{"compound": "Hf2N2Zr", "space_group": "R-3m, rhombohedral", "method": "r2SCAN meta-GGA", "a-axis CTE at room temperature [10⁻⁶/K]": 6.4, "αb (300 K) [10⁻⁶/K]": 6.4, "c-axis CTE at room temperature [10⁻⁶/K]": 6.2}
{"compound": "alpha-TeO2", "space_group": "P41212", "experiment": "linear thermal expansion coefficient = 17.7 10⁻⁶/K (paratellurite, single crystal, along a, 293 K), linear thermal expansion coefficient = 5.5 10⁻⁶/K (paratellurite, single crystal, along c, 293 K)", "method": "r2SCAN meta-GGA", "a-axis CTE at room temperature [10⁻⁶/K]": 19.4, "αb (300 K) [10⁻⁶/K]": 19.4, "c-axis CTE at room temperature [10⁻⁶/K]": 7.5}
{"compound": "LaN5Si3", "space_group": "P2_12_12_1, orthorhombic", "method": "r2SCAN meta-GGA", "a-axis CTE at room temperature [10⁻⁶/K]": 4.8, "αb (300 K) [10⁻⁶/K]": 1.0, "c-axis CTE at room temperature [10⁻⁶/K]": 6.3}
{"compound": "clinopyroxene CaMnO6Si2", "method": "r2SCAN+U", "a-axis CTE at room temperature [10⁻⁶/K]": 5.5, "αb (300 K) [10⁻⁶/K]": 17.4, "c-axis CTE at room temperature [10⁻⁶/K]": 4.9}
{"compound": "AgBaFSe", "space_group": "P4/nmm, tetragonal", "method": "r2SCAN meta-GGA", "a-axis CTE at room temperature [10⁻⁶/K]": 26.0, "αb (300 K) [10⁻⁶/K]": 26.0, "c-axis CTE at room temperature [10⁻⁶/K]": 12.3}
{"compound": "D0a MoNi3", "method": "r2SCAN meta-GGA", "a-axis CTE at room temperature [10⁻⁶/K]": 8.2, "αb (300 K) [10⁻⁶/K]": 11.3, "c-axis CTE at room temperature [10⁻⁶/K]": 6.7}
{"compound": "ScTe", "space_group": "P6_3/mmc, hexagonal", "method": "r2SCAN meta-GGA", "a-axis CTE at room temperature [10⁻⁶/K]": 13.5, "αb (300 K) [10⁻⁶/K]": 13.5, "c-axis CTE at room temperature [10⁻⁶/K]": 15.2}
{"compound": "stannite Cu2ZnGeSe4", "space_group": "I-42m", "method": "r2SCAN meta-GGA", "a-axis CTE at room temperature [10⁻⁶/K]": 8.7, "αb (300 K) [10⁻⁶/K]": 8.7, "c-axis CTE at room temperature [10⁻⁶/K]": 12.8}
{"compound": "La3N6V2", "space_group": "I4/mmm, tetragonal", "method": "r2SCAN meta-GGA", "a-axis CTE at room temperature [10⁻⁶/K]": 8.5, "αb (300 K) [10⁻⁶/K]": 8.5, "c-axis CTE at room temperature [10⁻⁶/K]": 9.5}
{"compound": "Mg2Mn(PO4)2", "space_group": "P21/c", "method": "r2SCAN+U", "a-axis CTE at room temperature [10⁻⁶/K]": 1.2, "αb (300 K) [10⁻⁶/K]": 13.1, "c-axis CTE at room temperature [10⁻⁶/K]": 1.5}
{"compound": "rhombohedral LaAlO3", "space_group": "R-3c", "experiment": "linear thermal expansion coefficient = 10 10⁻⁶/K (perovskite, pseudocubic cell)", "method": "r2SCAN meta-GGA", "a-axis CTE at room temperature [10⁻⁶/K]": 6.5, "αb (300 K) [10⁻⁶/K]": 6.5, "c-axis CTE at room temperature [10⁻⁶/K]": 10.9}
{"compound": "CuGeP3Si", "space_group": "Cm, monoclinic", "method": "r2SCAN meta-GGA", "a-axis CTE at room temperature [10⁻⁶/K]": 6.3, "αb (300 K) [10⁻⁶/K]": 5.0, "c-axis CTE at room temperature [10⁻⁶/K]": 7.4}